First-principles data

Within RPBE ΔSCF on r²SCAN+rVV10 geometries, a surface Ru atom (bonded to 3 H and 9 Ru, and to N of the adsorbate; 0.1 Å above the adsorbate-free surface's top heavy atom) beside intact adsorbed 1,2,4-triazole on Ru(0001) with 1 ML of H in fcc sites (surface concentration Γ = 0.99 nm⁻²) (remark: its lab check passed, but had no case like this) is found to have a binding energy of the Ru 3d5/2 photoemission line (zero at the Fermi level, calibrated using one measured line) of 279.96 eV and a Ru 3d5/2 CLS relative to the substrate component of -0.04 eV.

Within PBEsol ΔSCF on r²SCAN+rVV10 geometries, a surface Ru atom (bonded to 6 Al and 4 Ru, and to O and N of the adsorbate; 0.1 Å above the adsorbate-free surface's top heavy atom) beside intact adsorbed Co(CO)3(NO) on clean RuAl(110) surface (surface concentration Γ = 1.00 nm⁻²) (remark: its lab check passed, but had no case like this; its calibration, in a metal, may not carry over; at best metastable, as a reacted form is lower) is found to have a binding energy of the Ru 3d5/2 photoemission line (zero at the Fermi level, calibrated using one measured line) of 279.12 eV.